DFT results

Ti3IrSi4 (Pm), -3% uniaxial strain along [001], other dimensions held
functional: DFT-r2SCAN
density of states within about 0.2 eV of the Fermi level: 0.451 states/eV per atom

Sn₃Te₂ (P2₁/m, no. 11)
functional: WC
density of states within about 0.2 eV of the Fermi level: 0.356 states/eV per atom

Ti (P6/mmm), +1% uniaxial strain along [11-20], other dimensions held
functional: DFT (LDA)
density of states within about 0.2 eV of the Fermi level: 1.043 states/eV per atom
mean Fermi velocity: 2.155 10⁵ m/s

AgAuCa₂P₂ (P6̄m2, no. 187), fixed Sr₂AgAuP₂ cell
functional: DFT (LDA)
remark: doubtful
density of states within about 0.2 eV of the Fermi level: 0.072 states/eV per atom

CCaNa₄S (P6̄m2, no. 187), applied [112̄0]–[0001] shear of +4.5%
functional: DFT-PBEsol
remark: doubtful
density of states within about 0.2 eV of the Fermi level: 0.126 states/eV per atom

IrRh₂Sn (I4/mmm, no. 139), +1.2% strain applied along the [001] axis
functional: DFT-r2SCAN
density of states within about 0.2 eV of the Fermi level: 1.131 states/eV per atom
mean Fermi velocity: 2.327 10⁵ m/s
energy relative to the unstrained cell: 1.504 meV/atom
uniaxial stress, positive in tension: 2.796 GPa

Mg (Im-3m)
functional: DFT-PBEsol
density of states within about 0.2 eV of the Fermi level: 0.424 states/eV per atom
mean Fermi velocity: 11.30 10⁵ m/s

HfMo₂W₂Zr (Imm2, no. 44), biaxially strained by +2.25% in the (001) plane, cell otherwise fixed
functional: vdW-DF-C09
density of states within about 0.2 eV of the Fermi level: 0.507 states/eV per atom
energy relative to the unstrained cell: 26.74 meV/atom
mean in-plane stress, positive in tension: 9.966 GPa